Simulation summary

| compound | symmetry | case | functional | result |
|---|---|---|---|---|
| TaCrGaC | P-6m2 | substitutional W on the Ta site (WTa), substituted fraction x = 1/8 | PBEsol | substitutional energy 0.96 eV |
| Pb2SeTe | P2/m | Sb substituting for Se (site 2 of 2), 1 in 6 | PBEsol | theoretical gap between the highest occupied and lowest unoccupied levels 0.000 eV |